- ferroelectric orthorhombic HfO2, substitutional Si impurity at the Hf site neighboring a vacancy on the O sublattice (Si_Hf–V_O), charge -1, spin 1/2, on the O site with 3 Hf at a mean 2.10 Å, about C1 symmetry, nucleus: O with 1 Si at 1.74 Å and 2 Hf at 2.07 to 2.20 Å, 1.74 Å from the atom with the most spin: r2SCAN on HSE06 geometries (remark: the electron may be partly the host's own; in a test radical the isotropic part was over 25% off the all-electron value) ¹⁷O hyperfine coupling (A_xx + A_yy + A_zz)/3 -10.9 MHz, ¹⁷O anisotropic HFCC A_aniso (A∥ = A_iso + 2A_aniso) -4.09 MHz
- monoclinic ZrO2 (P21/c), Se on O's site, charge +1, spin 1/2, on the O site with 3 Zr at a mean 2.09 Å, about C1 symmetry, nucleus: O with 3 Zr at 2.09 to 2.18 Å, 3.04 Å from the atom with the most spin: DD-PBE0 on HSE06 geometries (remark: this charge is never the stable one) ¹⁷O hyperfine coupling (A_xx + A_yy + A_zz)/3 -6.69 MHz, ¹⁷O anisotropic HFCC A_aniso (A∥ = A_iso + 2A_aniso) -3.93 MHz, ¹⁷O quadrupole coupling constant 1.57 MHz, Voronoi spin population of the atom 0.028 electrons
- θ-Al2O3 (C2/m), substitutional Ga impurity at the Al site neighboring a substitutional Mg impurity at the Al site (Ga_Al–Mg_Al), charge +1, spin 1, on the Al site with 4 O at a mean 1.77 Å and the Al site with 6 O at a mean 1.93 Å, about C1 symmetry, nucleus: O with 3 Al at 1.77 to 1.87 Å, 5.03 Å from the atom with the most spin: HSE06 ¹⁷O hyperfine coupling (A_xx + A_yy + A_zz)/3 -5.35 MHz, ¹⁷O anisotropic HFCC A_aniso (A∥ = A_iso + 2A_aniso) -5.36 MHz, ¹⁷O quadrupole coupling constant 3.80 MHz, η_Q 0.38, Voronoi spin population of the atom 0.059 electrons, l = 0 projected spin population in the atom's PAW sphere 0.002 electrons